Computed values

Crystal, Space group, System, Theory, Remark, Result
rhombohedral RhCo, "R-3m, No. 166", -, PBE, -, heat of formation 0.1 eV/atom
RbEu2Nb3O10, P4/mmm, -, PBE+U, -, "computed E_g sampled on the k-grid (possibly larger than the full-zone gap, set to 0 when less than 0.1 eV) 0.00 eV"
NbWS4, -, atomically thin sheet, PBEsol, -, heat of formation -1.0 eV/atom
monoclinic BiSbSe3, "Cm, No. 8", -, HSE06@PBE, "doubtful: the step to a band edge, which was taken from another method's bands, may not hold here", computed energy gap 0.5 eV
WNi2Al, Fm-3m, at 8 GPa, EAM (force field), -, lowest Γ-point phonon frequency excluding acoustic modes (imaginary reported as negative) 203.4 cm-1
cubic ZnSO4, "F-43m, No. 216", pressurized to 3 GPa, HSE06@PBE, -, computed energy gap 6.6 eV
InSc3N4, Pmm2, -, PBE, -, computed energy gap 1.4 eV
monoclinic Ga3AlO6, "Cm, No. 8", "[100] axis strained by +3.6%, remaining dimensions unchanged", PBEsol, doubtful, harmonic average of the effective mass of holes over crystal directions 3.785 m0
orthorhombic V2InO5, "Pmmn, No. 59", -, PBE+U, -, cell volume per atom 13 A^3/atom
w-InN, -, under biaxial strain of -0.75% in the (0001) plane, GFN1-xTB (tight binding), -, lowest Γ-point phonon frequency excluding acoustic modes (imaginary reported as negative) 67.88 cm-1
rhombohedral Ba2BiSbO6, "R-3, No. 148", under biaxial strain of +0.8% in the (10-10) plane, HSE06@PBE, -, computed energy gap 2.9 eV
monoclinic WMo3N4, "C2/m, No. 12", -3% axial strain in the [010] direction, r2SCAN, -, cell volume per atom 10 A^3/atom